Simulation summary

crystal & symmetry & functional & electronic DOS in a window of about ±0.2 eV centered on the Fermi energy [states/eV per atom] \\
\hline
Li-Lu-Bi compound Li3LuBi2 & P-3m1 & DFT (r2SCAN) & 0.045 \\